Simulation summary

We ran scalar-relativistic CCSD(T) on an isolated neutral Sc–Sc atom pair (lowest-energy state found, zero impact parameter, as a function of c.m. collision energy) (remark: not checked against measurements) and found that its distance of closest approach (at 1000 eV) is 0.4834 Å and its distance of closest approach (at 3000 eV) is 0.3211 Å. When the C–N pair (neutral atoms, isolated) (lowest-energy state found, zero impact parameter, as a function of c.m. collision energy) is calculated with scalar-relativistic MP2 (remark: not checked against measurements), the distance of closest approach (at 1000 eV) is 0.2045 Å and the distance of closest approach (at 3000 eV) is 0.1087 Å. When the Ti–Sr pair (neutral atoms, isolated) (lowest-energy state found, zero impact parameter, as a function of c.m. collision energy) is calculated with scalar-relativistic LDA (remark: not checked against measurements), the distance of closest approach (at 1 eV) is 1.978 Å, the distance of closest approach (at 3 eV) is 1.817 Å, the distance of closest approach (at 10 eV) is 1.578 Å, the distance of closest approach (at 30 eV) is 1.334 Å, the distance of closest approach (at 100 eV) is 1.053 Å and the distance of closest approach (at 300 eV) is 0.810 Å. We ran scalar-relativistic CCSD(T) on the Tc–Ba pair (neutral atoms, isolated) (lowest-energy state found, zero impact parameter, as a function of c.m. collision energy) (remark: not checked against measurements) and found that its distance of closest approach (at 10 eV) is 1.697 Å, its distance of closest approach (at 30 eV) is 1.488 Å, its distance of closest approach (at 100 eV) is 1.226 Å, its distance of closest approach (at 300 eV) is 0.977 Å and its distance of closest approach (at 1000 eV) is 0.716 Å. When an isolated pair of neutral Kr and Mo atoms (lowest electronic state found, head-on collision, by centre-of-mass energy) is calculated with scalar-relativistic Hartree-Fock (remark: not checked against measurements), the distance of closest approach (at 1000 eV) is 0.641 Å and the distance of closest approach (at 3000 eV) is 0.461 Å. When the Zr–Ta pair (neutral atoms, isolated) (lowest-energy state found, zero impact parameter, as a function of c.m. collision energy) is calculated with scalar-relativistic PBE0 (remark: not checked against measurements), the distance of closest approach (at 300 eV) is 0.934 Å, the distance of closest approach (at 1000 eV) is 0.699 Å and the distance of closest approach (at 3000 eV) is 0.516 Å. We ran scalar-relativistic PBE0 on an isolated pair of neutral I and Bi atoms (lowest electronic state found, head-on collision, by centre-of-mass energy) (remark: not checked against measurements) and found that its distance of closest approach (at 300 eV) is 1.062 Å, its distance of closest approach (at 1000 eV) is 0.794 Å and its distance of closest approach (at 3000 eV) is 0.581 Å. We ran scalar-relativistic MP2 on the Fe–Cd pair (neutral atoms, isolated) (lowest-energy state found, zero impact parameter, as a function of c.m. collision energy) (remark: not checked against measurements) and found that its distance of closest approach (at 1 eV) is 2.094 Å, its distance of closest approach (at 3 eV) is 1.898 Å, its distance of closest approach (at 10 eV) is 1.645 Å, its distance of closest approach (at 100 eV) is 1.082 Å, its distance of closest approach (at 300 eV) is 0.831 Å and its distance of closest approach (at 1000 eV) is 0.609 Å. When the H–Na pair (neutral atoms, isolated) (lowest-energy state found, zero impact parameter, as a function of c.m. collision energy) is calculated with scalar-relativistic ωB97M-V (remark: not checked against measurements), the distance of closest approach (at 1000 eV) is 0.0943 Å. When an isolated pair of neutral Na and Hg atoms (lowest electronic state found, head-on collision, by centre-of-mass energy) is calculated with scalar-relativistic ωB97M-V (remark: not checked against measurements), the distance of closest approach (at 1000 eV) is 0.548 Å and the distance of closest approach (at 3000 eV) is 0.3764 Å. When the Co–Sn pair (neutral atoms, isolated) (lowest-energy state found, zero impact parameter, as a function of c.m. collision energy) is calculated with scalar-relativistic CCSD(T) (remark: not checked against measurements), the distance of closest approach (at 10 eV) is 1.597 Å, the distance of closest approach (at 30 eV) is 1.364 Å and the distance of closest approach (at 300 eV) is 0.855 Å. When the Co–Ru pair (neutral atoms, isolated) (lowest-energy state found, zero impact parameter, as a function of c.m. collision energy) is calculated with scalar-relativistic PBE0 (remark: not checked against measurements), the distance of closest approach (at 1000 eV) is 0.601 Å and the distance of closest approach (at 3000 eV) is 0.4251 Å.